{"formula": "HgSc₄As₄Se", "sg": "R3m", "case": "-3% uniaxial strain along [11-20]", "xc": "PBEsol", "energy relative to the unstrained cell [meV/atom]": 1.868, "uniaxial stress, positive in tension [GPa]": -0.767}
{"formula": "ScPdAuSn", "sg": "F-43m", "xc": "LDA", "remark": "doubtful: it includes the strain energy of another functional's geometry", "energy of formation [eV/atom]": -0.8}
{"formula": "LiLaO₂", "sg": "R3̄m", "xc": "HSE06", "calculated smallest direct gap [eV]": 4.858}
{"formula": "MoAu3", "sg": "P63/mmc", "xc": "r2SCAN", "density of states within about 0.2 eV of the Fermi level [states/eV per atom]": 0.929}
{"formula": "LaNiCuSi", "sg": "P6̄m2", "xc": "HSE06", "density of states within about 0.2 eV of the Fermi level [states/eV per atom]": 0.554}
{"formula": "Sr₂CaB₂O₆", "sg": "C2/m", "xc": "r2SCAN+D4", "remark": "doubtful", "hole mass (harmonic mean over directions) [m_e]": 1.667}
{"formula": "KBrF₂", "sg": "P6₃/mmc", "xc": "PET-MAD-S 1.6 (machine-learned potential)", "energy of formation [eV/atom]": -1.9}
{"formula": "CsK2TlF4", "sg": "Cm", "xc": "r2SCAN+D3(BJ)-ATM", "volume [Å³/atom]": 22}
{"formula": "CuSn2", "sg": "I4/mcm", "case": "on the lattice of AgSn2", "xc": "PBEsol", "lowest optical phonon at the zone centre (negative if imaginary) [cm⁻¹]": 40.86}
{"formula": "Li2PbGeS4", "sg": "I-42m", "xc": "rev-vdW-DF2", "energy of formation [eV/atom]": -1.0}
{"formula": "RbSr₂TaO₅", "sg": "Immm", "xc": "PET-OMat-S (machine-learned potential)", "shear modulus (Hill average) [GPa]": 50.24, "Young's modulus (Hill average) [GPa]": 128.3, "Poisson's ratio (Hill average)": 0.277, "longitudinal speed of sound in a polycrystal [km/s]": 5.285, "transverse speed of sound in a polycrystal [km/s]": 2.937, "elastic Debye temperature [K]": 382.4}
{"formula": "PtAu₂Al", "sg": "I4/mcm", "xc": "r2SCAN", "density [g/cm³]": 15.94, "mean distance to the nearest neighbour [Å]": 2.649, "lattice constant a [Å]": 5.510, "lattice constant c [Å]": 8.457, "mean distance from the Au site to its 13 nearest neighbours [Å]": 2.886}
{"formula": "Sr₅CdO₆", "sg": "C2/m", "xc": "PBEsol", "volume [Å³/atom]": 16}
{"formula": "SrBeAsH", "sg": "P3m1", "xc": "PBEsol", "mean electron mass [m_e]": 0.70}
{"formula": "TaNbMo2P4", "sg": "Amm2", "xc": "HSE06", "density of states within about 0.2 eV of the Fermi level [states/eV per atom]": 0.375}
{"formula": "KIrS₂", "sg": "P3m1", "xc": "HSE06", "density [g/cm³]": 5.647, "mean distance to the nearest neighbour [Å]": 2.550, "lattice constant a [Å]": 3.697, "lattice constant c [Å]": 7.338, "mean distance from the K site to its first shell of neighbours [Å]": 2.987}
{"formula": "ordered SrAuAs₀.₇₅P₀.₂₅", "sg": "Imm2", "case": "-0.5% biaxial strain in the (001) plane", "xc": "PBEsol", "remark": "without LO-TO splitting", "top optical phonon [cm-1]": 309}
{"formula": "RuPd₃Al₄", "sg": "Im3̄m", "xc": "r2SCAN", "volume [Å³/atom]": 14}
{"formula": "K₂CaCl₄", "sg": "C2/m", "xc": "MACE-MPA-0 (machine-learned potential)", "energy of formation [eV/atom]": -2.3}
{"formula": "MnP-type NiSi", "case": "-2% uniaxial strain along [100]", "xc": "PBEsol", "lowest optical phonon at the zone centre (negative if imaginary) [cm⁻¹]": 153.3}
{"formula": "InSe", "sg": "C2/m", "case": "-1.5% biaxial strain in the (100) plane", "xc": "rVV10", "remark": "doubtful: it relaxed to a cell whose proportions differ from the given one's by over 8%", "lowest optical phonon at the zone centre (negative if imaginary) [cm⁻¹]": 48.20}
{"formula": "Na2LaBiTeS3", "sg": "Pm", "case": "-0.5% uniaxial strain along [001]", "xc": "HSE06", "calculated smallest direct gap [eV]": 2.661}
{"formula": "Pt₃PdSi₂", "sg": "C222", "xc": "PET-MAD-S 1.6 (machine-learned potential)", "remark": "doubtful; without LO-TO splitting", "top optical phonon [cm-1]": 396}
{"formula": "K2RhO2F", "sg": "P-3m1", "xc": "PET-OMat-S (machine-learned potential)", "elastic constant C44 [GPa]": 42.27, "Poisson's ratio (Hill average)": 0.260, "longitudinal speed of sound in a polycrystal [km/s]": 5.706, "transverse speed of sound in a polycrystal [km/s]": 3.248, "elastic Debye temperature [K]": 441.5}